First-principles data

According to HSE, a pair made of a Nb atom occupying a Hf lattice site and a N atom occupying an O lattice site (Nb_Hf–N_O) in monoclinic HfO2 (P2_1/c) (charge -1, spin 1/2, on the O site with 4 Hf at a mean 2.20 Å, about C1 symmetry, nucleus: Hf with 6 O at 2.06 to 2.25 Å and 1 N at 2.12 Å, 3.34 Å from the atom with the most spin, mean of 2 alike) (remark: hardly checked against measurements for such a metal; the isotropic part lacks core polarization) has a ¹⁷⁷Hf A-tensor eigenvalue of smallest magnitude of 18.5 MHz, a principal component of A(¹⁷⁷Hf) with the second-largest magnitude of 19.5 MHz and a ¹⁷⁷Hf principal hyperfine coupling constant (largest in magnitude) of 20.4 MHz.